Simulation summary

Crystal  Symmetry  System  Theory  Remark  Result
C20H16Br2  P-1  at 1.5 GPa  HSE06+D3  -  theoretical Eg (direct) 4.247 eV
V5CuFe4  P4/mmm  -  DFT-r2SCAN  doubtful: it relaxed to a cell whose proportions differ from the given one's by over 8%  volume per atom 13 Å^3/atom
Nb4Pd3  P6/mmm  -  PET-MAD-S 1.6 (machine-learned potential)  -  wavenumber of the lowest-lying optical phonon at the Brillouin zone centre (negative if imaginary) 92.86 cm^-1
ordered Ba0.75Sr0.25Mg  P4/mmm  +3% strain along the [001] axis, no transverse cell relaxation  DFT-PBEsol  doubtful  strain energy per atom 2.000 meV/atom
C12H12N2Te2  P-1  -  DFT (LDA)  -  theoretical Eg (direct) 1.306 eV
C4H10N4S2  P2_1/c  -  DSH  -  theoretical Eg (direct) 6.476 eV
Fe5RhPt2 intermetallic  P3m1  -  DFT-PBEsol  -  net spin moment 1.8 Bohr magnetons per atom
In2BP2As  I-4m2  -  DFT-r2SCAN  -  volume per atom 21 Å^3/atom
Ag2Al3  I4/mmm  -  AM05  -  N(E) within ~0.2 eV of EF 0.243 states/eV per atom
mercury aluminum oxide (HgAl2O4)  P-42m  -  DFT-r2SCAN  -  wavenumber of the lowest-lying optical phonon at the Brillouin zone centre (negative if imaginary) 51.55 cm^-1
Ac2HfN2Te2  I4/mmm  -  SevenNet-0 (machine-learned potential)  -  bulk elastic modulus 90 GPa
potassium sodium lithium antimonide (K8NaLi3Sb4)  Imm2  -  DFT-r2SCAN  -  conduction-band effective mass 0.19 m_0
Fe2Co2Cu5Au3 intermetallic  Cm  -1.5% (001) biaxial strain  MACE-MPA-0 (machine-learned potential)  -  strain energy per atom 2.987 meV/atom; half-trace of the in-plane stress tensor (compression negative) -2.465 GPa
lead scandium bismuth oxide (Pb2ScBiO6)  R-3  +0.75% axial strain in the [0001] direction  DFT-r2SCAN  doubtful  orientationally averaged effective hole mass (harmonic average) 1.564 m_0
strontium iron zinc oxide (Sr2FeZnO6)  Fm-3m  at 6 GPa  DFT (LDA)  -  net spin moment 0.4 Bohr magnetons per atom
W6PtRh intermetallic  P4/mmm  -2% axial strain in the [001] direction  DFT-r2SCAN  -  N(E) within ~0.2 eV of EF 0.848 states/eV per atom; strain energy per atom 2.798 meV/atom; stress along the uniaxial loading direction (positive for tension) -2.471 GPa
cadmium cobalt aluminum oxide (CdCoAl4O8)  F-43m  -  DFT-PBEsol  -  largest single-site spin moment (m_max) 2.445 μ_B; Poisson's ratio νH in the Hill approximation 0.327; longitudinal wave speed cL in a polycrystal 7.826 km/s; vt (polycrystal) 3.965 km/s; Debye characteristic temperature from elastic data 614.2 K
Gd2CoAl4Si2  I4/mmm  -  DFT-r2SCAN  -  net spin moment 1.6 Bohr magnetons per atom
vanadium selenide (V2Se3)  C2/m  +0.8% axial strain in the [010] direction  r²SCAN+D3(BJ)  -  longest center-to-vertex distance in the Se coordination polyhedron 2.562 Å; mean transverse normal strain -0.162 %
Sn4Ge4SeSTe6  P-1  +2.4% (001) biaxial strain, out-of-plane dimension fixed  DFT-r2SCAN  -  mean nearest-neighbour (NN) spacing 2.899 Å; shortest S nearest-neighbour distance 2.874 Å; longest center-to-vertex distance in the S coordination polyhedron 3.204 Å
Be2SnPbBi4 intermetallic  I-4  -  PET-OMAD-S (machine-learned potential)  -  heat of formation 0.2 eV/atom
MgZn3Se2Te2  Cmmm  -  DFT (LDA)  -  volume per atom 21 Å^3/atom
scandium cobalt lead germanide (Sc3CoPb3Ge2)  P-62m  -  DFT-PBEsol  -  N(E) within ~0.2 eV of EF 0.830 states/eV per atom; spin polarization near the Fermi level -0.25 %; largest single-site spin moment (m_max) 0.376 μ_B
D019 V3Sn  P63/mmc  -  DFT (LDA)  -  N(E) within ~0.2 eV of EF 1.409 states/eV per atom
CrMoSi3C5  R3m  -  DFT-r2SCAN  -  heat of formation 0.1 eV/atom
Ga2Al4P3Sb3  P-4m2  P-4m2 atomic arrangement with 44% mixed pairs  DFT-HSE06  -  theoretical band-gap energy 1.1 eV
WNi2 intermetallic  I4/mmm  -  DFT-PBEsol  -  N(E) within ~0.2 eV of EF 0.602 states/eV per atom; mean Fermi velocity ⟨vF⟩ 1.861 10⁵ m/s
IrNiCu2 intermetallic  C2/m  -  vdW-DF-cx  doubtful: it includes the strain energy of another functional's geometry  heat of formation 0.1 eV/atom
ordered Ca0.2Sr0.8O  C2/m  -  DFT-r2SCAN  -  crystal density 4.708 g/cm^3; mean nearest-neighbour (NN) spacing 2.510 Å; a 11.97 Å; unit-cell edge length b 3.604 Å; unit cell dimension c 8.843 Å; conventional unit-cell parameter β 119.5 degrees
yttrium scandium oxide (Y3ScO6)  R-3  +2.25% (10-10) biaxial strain, out-of-plane dimension fixed  DD-r²SCANH  -  theoretical Eg (direct) 6.886 eV
lead manganese zinc fluoride (PbMnZnF6)  P312  -  DFT-r2SCAN  -  heat of formation -2.7 eV/atom
Ag4CuIn3 intermetallic  P3m1  -  SOGGA11  -  N(E) within ~0.2 eV of EF 0.308 states/eV per atom